With DFT-PBEsol, we obtain for MoWSTe₃ (#44) (remark: doubtful: it includes the strain energy of another functional's geometry) an energy of formation of -0.32 eV/atom.
With PET-MAD-S 1.6 (machine-learned potential), we obtain for GeSi₃ (#10) (+2.4% biaxial strain in the (001) plane) an energy relative to the unstrained cell of 13.37 meV/atom and a mean in-plane stress, positive in tension of 4.169 GPa.
Calculations on IrSn2 (Fm-3m) with revPBE yield a density of states within about 0.2 eV of the Fermi level of 0.468 states/eV per atom and a mean Fermi velocity of 7.195 10⁵ m/s.
Calculations on a free-standing 2D crystal of WS₂ (-2% biaxial strain in its plane) with DFT-PBE yield an ionization energy of 5.60 eV.
With mBJ, we obtain for Hg₂RbBO₃F₂ (#155) a calculated band gap of 3.02 eV.
With DFT-PBE, we obtain for Al5P2As3 (R3m) (+1% biaxial strain in the (0001) plane) a strain normal to the (0001) plane of -0.481 %.
With DFT (LDA), we obtain for γ'-MoC a volume of 10.1 Å³/atom.
With DFT (LDA), we obtain for Bi₂Pb₂Se₅ (#164) (remark: doubtful: the gap is so narrow that the bands may be crossed or inverted) a calculated band gap of 0.11 eV.